First-principles data

When Ag2ZnIn (space group P4/mmm) is calculated with r²SCAN+rVV10, the formation energy is 0.0 eV atom⁻¹.

As measured, MgO (Fm-3m) has a formation enthalpy of -601.23 kJ/mol (298 K, combustion calorimetry). When MgO (space group P4/mmm) (no spin) is calculated with r²SCAN+rVV10, the formation energy is -2.5 eV atom⁻¹.

We ran r²SCAN on LaAu2InO4 (space group P4mm) and found that its formation energy is -1.5 eV atom⁻¹.

When MnCo4Al3 (space group Im-3m) is calculated with r²SCAN, the formation energy is -0.4 eV atom⁻¹.

We ran r²SCAN on Sc3RhB2 (space group Cm) and found that its formation energy is -0.8 eV atom⁻¹.

When Ag2IrWO6 (space group R3) is calculated with r²SCAN, the formation energy is -1.1 eV atom⁻¹.

When Ba2CaY2C3 (space group C2/m) is calculated with r²SCAN, the formation energy is 0.2 eV atom⁻¹.

When Rb14Fe17O32 (space group R32) is calculated with r²SCAN+U, the formation energy is -1.8 eV atom⁻¹.

We ran r²SCAN+rVV10 on NbVSe4 (space group P63/mmc) and found that its formation energy is -0.9 eV atom⁻¹.

When TiSn3Sb5 (space group Pma2) is calculated with r²SCAN+rVV10, the formation energy is -0.1 eV atom⁻¹.

When YSc4N5 (space group C2/m) is calculated with r²SCAN, the formation energy is -2.1 eV atom⁻¹.

When Pt2IrO6 (space group C2/m) is calculated with r²SCAN, the formation energy is -0.7 eV atom⁻¹.

We ran r²SCAN on LiAgF6 (space group R-3) (nonmagnetic calculation) and found that its formation energy is -1.5 eV atom⁻¹.

When TaV2In (space group Fm-3m) is calculated with r²SCAN, the formation energy is -0.1 eV atom⁻¹.

We ran r²SCAN+U on CoScZrO5 (space group P-1) and found that its formation energy is -3.0 eV atom⁻¹.

When TaPt (space group Pmma) is calculated with r²SCAN, the formation energy is -0.7 eV atom⁻¹.